amorphous SiO2 with 4.1 OH per nm², reaction O-H* + Hf(NMe2)4 → O-Hf(NMe2)3* + HNMe2 (Hf(NMe2)4 = tetrakis(dimethylamido)hafnium) at a full inhibitor layer of butyltrihydroxysilane (bound by Si(nBu)(OH)3 + H* → SiC4H11O2* + H2O; 2.8 per nm²), 1.45 nm² cell / ωB97M-V//r²SCAN+rVV10 (remark: not checked against measurements; an unconfirmed saddle; one patch of a glass that a learned potential made; the slab has a lower form) / transition-state energy relative to the separated reactants: -0.54 eV / Ea from the adsorbed state: 1.04 eV